Crystal & Space group & Case & Theory & Remark & Surface energy [J/m2] \\
\hline
Pt3AlO2 & P-3m1 & (01-11) surface & r²SCAN & - & 1.69 \\
Fe₄Be₃Si & No. 140 & (213) surface & PBEsol & - & 2.64 \\
ZnSnSbAs & No. 160 & (11-23) surface & r2SCAN+rVV10 & - & 0.62 \\
TaNb5WBi & Pmm2 & (010) surface & r²SCAN & - & 2.00 \\
Na₂In₃Bi₃ & No. 156 & (01-13) surface & PBEsol & - & 0.37 \\
LaMoN3 & Cm & (112) surface & r²SCAN & - & 1.20 \\
Cr₆PdGa₄ & No. 36 & (041) surface & r²SCAN & - & 1.70 \\
ScNi₅ & No. 191 & (11-22) surface & r²SCAN & - & 2.28 \\
Ti2VGa & P4/mmm & (001) surface & r²SCAN & - & 1.95 \\
Cd2(SeO3)(SeO4) & Cm & (201) surface & r²SCAN & - & 0.35 \\
CsFeSe2 & C2/c & (110) surface & r2SCAN+rVV10 & - & 0.43 \\
TiMnGe & No. 189 & (0001) surface & r²SCAN & - & 1.95 \\
YSiO₂N & No. 62 & (100) surface & r²SCAN & - & 1.24 \\
Nb2Mn & P42/mnm & (001) surface & r²SCAN & - & 2.40 \\
Sc₃Ru₄Zn₅ & No. 164 & (10-11) surface & r²SCAN & - & 1.61 \\
Th2Fe9Si & P3m1 & (01-11) surface & r²SCAN & - & 1.94 \\
ramsdellite MnO₂ & No. 62 & (102) surface & r2SCAN+U & may be polar & 1.02 \\
Mn₄OsIr₂Ga & No. 139 & (213) surface & r²SCAN & - & 2.26 \\
BiGaO₃ & No. 62 & (010) surface & r²SCAN & - & 0.73 \\
CdHf₂O₅ & No. 9 & (310) surface & r²SCAN & - & 1.36 \\
(NH₄)₂KSiF₇ & No. 19 & (101) surface & r²SCAN & - & 0.29 \\
Mo3Mn & P4/mmm & (102) surface & r²SCAN & - & 2.68 \\
Sr₂AgCdSnBi & No. 156 & (10-12) surface & r²SCAN & - & 0.66 \\
ZnWN2 & P63mc & (10-15) surface & r²SCAN & - & 2.30 \\